formula & functional & remark & work per unit area to separate the interface into two free surfaces [J m-2] \\
\hline
film of cubic HfN (100) on rhombohedral SnSb$_{2}$Te$_{4}$ (0001) & r²SCAN+rVV10 & this method failed a lab check: work of separation & 1.08 \\